DFT results

formula  system  method  remark  ΔE(triplet → singlet) excluding zero-point energy [eV]
gaseous CoCp(CO)(py)  name: carbonyl(cyclopentadienyl)(pyridine)cobalt  B2GP-PLYP-D3(BJ)//ωB97X-D3(BJ)  a ground state's spin is unsure; spin-contaminated  -1.44
gaseous VCl3(NHtBu)⁻  triplet, anion of: (tert-butylamido)trichlorovanadium  ωB97M-V//ωB97X-D3(BJ)  the singlet is spin-contaminated, so the true gap is probably about twice this  0.52